First-principles data

InP (P42/mnm), (001) surface, 10.4 Å film / PBEsol / surface formation energy: 0.7 J m-2 [experiment: InP (F-43m): surface energy = 0.86 J/m² (single crystal, (110) face, indentation bend fracture)]
monoclinic As$_4$HfNi$_4$TiZr (Pm, no. 6) / PBEsol (remark: doubtful: the average over energy may be far from the value at the Fermi level itself, and can even change the other way) / DOS within ~0.4 eV of E$_F$: 0.411 states/eV per atom
BaRhPt2Ga4 (R-3m), (10-10) surface, 6.1 Å film / HISS / DOS within ~0.2 eV of E$_F$: 0.366 states/eV per atom
MgLa2YO (P4/mmm), S substituting for O, 1 in 6 / r²SCAN / lattice parameter along the a axis: 5.280 angstrom / lattice parameter c: 4.793 angstrom / average distance from the dopant site to its 6 nearest neighbors: 2.726 angstrom / volume change per atom: 4.653 %
HfIrSn, thin (110)-oriented layer, about 9 Å thick / PBEsol / lattice parameter along the a axis: 4.454 angstrom / lattice parameter b: 6.299 angstrom / mean nearest-neighbor separation: 2.633 angstrom / out-of-plane distance between the outermost atoms: 6.863 angstrom
monoclinic Al$_5$TaTi$_4$ (P2/m, no. 10), neutral aluminum vacancy (site 1 of 3), 30-atom cell / PBEsol / DOS within ~0.4 eV of E$_F$: 0.838 states/eV per atom
Cd4Zn3SeS6 (C2), middle pair / rev-vdW-DF2 / computed widest DOS gap near the Fermi level E$_F$: 1.046 eV / computed gap between the highest occupied and lowest unoccupied levels: 1.046 eV
K2IrF6 (P-3m1), neutral F interstitial, 27-atom cell / GW (G0W0 from r²SCAN) / computed gap between the highest occupied and lowest unoccupied levels: 3.659 eV